Simulation summary

compound & space group & system & theory & remark & result \\
\hline
rammelsbergite (nickel diarsenide) & - & (001) facet, 8.9 Å slab & WC & - & mean density of states in a window of roughly ±0.2 eV centred on E$_{F}$ 0.499 states/eV per atom \\
tetragonal SrSnN$_{2}$ & No. 129 & bismuth incorporated on the tin sublattice, on 1 of 8 sublattice sites & GGA-PBE & - & cell length a 4.061 Å; unit-cell edge length c 8.469 Å; mean dopant–neighbour distance over the 5 closest atoms 2.282 Å; ΔV/V (per-atom volumes) 1.960 % \\
Zr2Au & I4/mmm & (100) surface, 8.3 Å film & r²SCAN & - & workfunction 3.4 eV \\
hexagonal BaFe$_{2}$Al$_{9}$ & No. 191 & neutral iron vacancy defect, 24 atoms per supercell, pure elements as reference & LDA & doubtful: it includes the strain energy of another functional's geometry & defect formation enthalpy ΔH$_{f}$ 1.8 eV \\
monoclinic Na$_{3}$AlGeSe & No. 9 & neutral aluminum vacancy defect, 24 atoms per supercell & GGA-PBEsol & doubtful: the moment doesn't fit the electron count, so bands are partly filled on this k-mesh & M$_{tot}$ per cell 0.778 μB; largest local spin magnetic moment μ$_{spin}$ 0.053 μB \\
In2AlSb2As & P3m1 & (11-20) surface, 4.4 Å film & GGA-PBEsol & - & mean nearest-neighbour (NN) spacing 2.608 Å; extent of the slab's atomic coordinates along the surface normal 3.112 Å; shortest interatomic distance 2.433 Å \\
rhombohedral NaNdS$_{2}$ & No. 166 & (11$\bar{2}$0) facet, 4.1 Å slab & r²SCAN & - & largest local spin magnetic moment μ$_{spin}$ 2.993 μB \\
trigonal ZrOsP & No. 157 & sulfur incorporated on the phosphorus sublattice (next to 6 Os and 3 Zr), on 1 of 9 sublattice sites & r²SCAN & - & ΔE$_{sub}$ 1.2 eV \\